PBE0 run on InGa4Sb5 (R3m), +2.4% biaxial strain in the (0001) plane finished: volume = 31.1 Å³/atom
PET-OMat-S+D3(BJ) (machine-learned potential) run on Al3AsSb2 (I-4m2), -1.5% [001] uniaxial strain finished: energy relative to the unstrained cell = 1.168 meV/atom, uniaxial stress, positive in tension = -0.864 GPa
HSEsol run on NaInS2 (P3m1) finished: calculated band gap = 2.78 eV; vs experiment: NaInS2 (R-3m): band gap = 2.3 eV
MACE-MPA-0 (machine-learned potential) run on CdZn4S3Te2 (R3m) finished: lowest optical phonon at the zone centre (negative if imaginary) = 26.42 cm⁻¹
DFT (PBEsol) run on Na2CuAg3Cl6 (C2) finished: bulk modulus = 22 GPa
hybrid DFT (HSE06) run on Cu3P2 (copper(II) phosphide) (P-4m2) finished: calculated band gap = 0.00 eV
DFT (PBEsol) run on LiNbO3-type magnesium titanate (R3c), -1% [0001] uniaxial strain finished: energy relative to the unstrained cell = 0.797 meV/atom, uniaxial stress, positive in tension = -2.247 GPa
r2SCAN+rVV10 run on WMo3S6Te2 (P3m1) finished: lowest optical phonon at the zone centre (negative if imaginary) = 17.74 cm⁻¹
DFT (r2SCAN) run on HfRuN2 (Pmma) (remark: doubtful: two programs disagree under PBEsol) finished: energy of formation = -0.69 eV/atom
DFT (r2SCAN) run on CaPbWO6 (P312) finished: density = 6.965 g/cm³, mean distance to the nearest neighbour = 2.011 Å, lattice constant a = 5.433 Å, lattice constant c = 4.916 Å, mean distance from the Ca site to its 6 nearest neighbours = 2.419 Å
DFT (PBEsol) run on Na2MnSnTe4 (P-4) finished: highest zone-centre vibration of the computed cell = 220.0 cm⁻¹, largest spin moment on one atom = 4.124 μB
DFT (r2SCAN) run on AuCuAg (P3m1) finished: volume = 15.6 Å³/atom
DFT (PBEsol) run on BiAgSeS (P3m1) finished: energy of formation = -0.25 eV/atom
DFT (PBEsol) run on BaRhCu2 (R-3m) finished: calculated band gap = 0.00 eV
hybrid DFT (HSE06) run on CaCo2Ge2 (Fmmm) finished: volume = 15.9 Å³/atom
DFT (r2SCAN) run on Li2PbGeTeS2Se (Cm) (remark: doubtful: the cell and its end members may not have kept one structure) finished: energy of mixing from Li2PbGeS3Se and Li2PbGeTe3Se in the Cm structure = 18.44 meV/atom